Simulation summary

* Fe$_2$IrGa (space group F$\bar{4}$3m, cubic): r2SCAN meta-GGA permittivity at 633 nm (ε1) -6.7, permittivity at 633 nm (ε2) 29